Simulation summary

Within GGA-PBEsol, triclinic Au₄Se₄Br₃F (space group P1, No. 1) is found to have a minimum optical phonon frequency ω_min at the Γ point (imaginary modes negative) of 18.32 cm^-1.
cubic ordered Sr₀.₂₅Ca₀.₇₅Se (space group Pm3̄m, No. 221) was studied in GGA-PBEsol, where its compression modulus equals 50 GPa.
cubic W₂CrFe (space group Fm3̄m, No. 225) (on the lattice of Ta2CrFe) was studied in v2-sregTM, where its electronic density of states near the Fermi level (within about 0.2 eV) equals 0.528 states/eV per atom, its DOS spin polarization near E_F equals 23.29 % and its largest atomic spin magnetic moment equals 1.855 μB.
Ag2Br3Cl (space group Pm) was studied in HSE06+D3(BJ), where its electronic density of states near the Fermi level (within about 0.2 eV) equals 0.509 states/eV per atom.
Within N12, rhombohedral Zn₂TiSnO₆ (space group R3, No. 146) is found to have a theoretical band-gap energy of 2.74 eV.
tetragonal ZrMoN (space group P4/nmm, No. 129) was studied in PET-OMat-S (machine-learned potential), where its atomic volume equals 13.6 Å³ per atom.
monoclinic Ca₂AuCu₃ (space group Cm, No. 8) was studied in PET-OMat-S (machine-learned potential), where its compression modulus equals 60 GPa.
Within r2SCAN meta-GGA, tetragonal Pb₂AlNbO₆ (space group P4/mmm, No. 123) (remark: doubtful) is found to have a conduction-band effective mass of 0.44 m₀.
trigonal GaAlNP (space group P3m1, No. 156) was studied in HSE06 hybrid DFT, where its formation enthalpy equals -0.55 eV/atom.
Within GGA-PBEsol, monoclinic Au₂InAlS₂Se₂ (space group C2, No. 5) (-3% biaxial strain in the (010) plane) (remark: doubtful: two programs disagree under PBEsol) is found to have a theoretical minimum direct band gap of 1.784 eV.
Within HSE06 hybrid DFT, monoclinic Y₂CoRh₂Ge (space group C2/m, No. 12) is found to have a longitudinal acoustic velocity (polycrystalline average) of 4.968 km/s, an isotropic aggregate V_S of 2.453 km/s and a Debye temperature from elastic wave velocities of 319.6 K.
tetragonal MgSc₂Ir (space group P4/mmm, No. 123) was studied in GGA-PBEsol (remark: without LO-TO splitting), where its highest optical phonon frequency at Γ equals 261 cm^-1.
Within GGA-PBEsol, hexagonal Pd₃Ir₃GeSi₂ (space group P6̄, No. 174) is found to have an atomic volume of 14.2 Å³ per atom.
triclinic Al₂SeSH₂ (space group P1, No. 1) was studied in rVV10, where its atomic volume equals 20.1 Å³ per atom.
Ga2TeS (space group P63mc) (at 2 GPa) was studied in PET-OMat-S+D3(BJ) (machine-learned potential), where its minimum optical phonon frequency ω_min at the Γ point (imaginary modes negative) equals 24.09 cm^-1.
Within r²SCAN+D3(BJ), SrLa2Se2F4 (space group I4/mmm) is found to have an atomic volume of 18.9 Å³ per atom.
orthorhombic TeOBr₂ (space group Pca2₁, No. 29) was studied in HSE06+D3(BJ) (remark: doubtful: it relaxed to a cell whose proportions differ from the given one's by over 8%; without LO-TO splitting), where its highest optical phonon frequency at Γ equals 766 cm^-1.
Within GGA-PBEsol, trigonal Y₃CuZn₂ (space group P3̄m1, No. 164) (remark: without LO-TO splitting) is found to have a highest optical phonon frequency at Γ of 162 cm^-1.
Pb3HgSe2Te2 (space group R-3m) was studied in BEEF-vdW, where its theoretical band-gap energy equals 0.33 eV.
Within HISS, triclinic GeO₂ (space group P1, No. 1) is found to have a theoretical minimum direct band gap of 6.948 eV. In experiments on GeO2 (rutile, P42/mnm), the band gap is 4.6 eV.
tetragonal SrCrO₄ (space group I4₁/amd, No. 141) was studied in GGA-PBEsol (remark: doubtful), where its direction-averaged hole mass m_h (harmonic mean) equals 5.130 m₀.
rhombohedral Cu₆SnWSe₇S (space group R3m, No. 160) was studied in HSE06 hybrid DFT, where its formation enthalpy equals -0.43 eV/atom.
tetragonal ScGa₂Al₃ (space group P4̄m2, No. 115) was studied in HISS (remark: without LO-TO splitting), where its highest optical phonon frequency at Γ equals 334 cm^-1.
Within GGA-PBEsol, trigonal MgHg₂SeTe₂ (space group P3m1, No. 156) is found to have a formation enthalpy of -0.37 eV/atom.